r²SCAN+rVV10 gives In$_2$BF$_5$ in Cm, monoclinic a hole density of states mass of 4.2 m_e, an effective density of valence states at 300 K of 2.1e+20 per cm³ and a distance to the next valence band of 2.72 eV.